First-principles data

Calculations on Al2AsNO8 [P222] with PBE+D3 yield an electron effective mass of 0.70 m_e.